Simulation summary

When a (100)-oriented surface of Mg4NiO5 [C2/m] (17.1 Å slab) is calculated with r2SCAN+rVV10, the magnetic moment is 0.2 μB/atom.

We ran r2SCAN meta-GGA on a (100)-oriented surface of CoNi3Al3 [Imm2] (4.0 Å slab) and found that its magnetic moment is 0.4 μB/atom.

We ran DFT (PBEsol) on Co3PdNi [Cmcm] and found that its magnetic moment is 1.2 μB/atom.

We ran HSE06 hybrid DFT on Mn9SiGe2 [P-3m1] (remark: doubtful: the cell isn't fully relaxed) and found that its magnetic moment is 3.2 μB/atom.

When Fe3Co2Ni7 [C2] is calculated with DFT (PBEsol), the magnetic moment is 1.3 μB/atom.

We ran r2SCAN meta-GGA on the (10-10) surface of URuGa [P-62m] (17.4 Å film) and found that its magnetic moment is 0.7 μB/atom.

When the (10-10) surface of Co4ZnGa3 [R-3m] (5.8 Å film) is calculated with DFT (PBEsol), the magnetic moment is 0.2 μB/atom.

We ran BLYP on a slab cut parallel to the (001) plane of CoNi2Al2 (approximately 7 Å thick, indexed in the ordered unit cell, with Cu on the outermost Ni sites) and found that its magnetic moment is 0.0 μB/atom.

When a (11-20)-oriented surface of CsFeGaF6 [P312] (8.1 Å slab) is calculated with HISS, the magnetic moment is 0.4 μB/atom.

We ran rVV10+U on a (111)-oriented surface of Cs2UBr6 [Fm-3m] (12.7 Å slab) and found that its magnetic moment is 0.2 μB/atom.

When the (001) surface of Ce2S3 [Pnma] (7.6 Å film) is calculated with DFT (PBEsol), the magnetic moment is 0.4 μB/atom.

When a slab cut parallel to the (001) plane of Co2PtNi2 (~8 Å thick ({110} of the parent tetragonal lattice)) is calculated with DFT-LDA, the magnetic moment is 1.1 μB/atom.

We ran HSE12s on a (001)-oriented surface of FePt2 [I4/mmm] (5.7 Å slab) and found that its magnetic moment is 1.4 μB/atom.

When MnNiSn4 [I422] is calculated with r2SCAN meta-GGA, the magnetic moment is 0.5 μB/atom.

We ran rVV10 on a two-dimensional (2D) nanosheet of CaMnCl6 [C2] (1-layer-thick film) and found that its magnetic moment is 0.4 μB/atom.

When a (11-20)-oriented surface of Ru2CoNi2Al3 [R3m] (6.1 Å slab) is calculated with DFT (PBEsol), the magnetic moment is 0.3 μB/atom.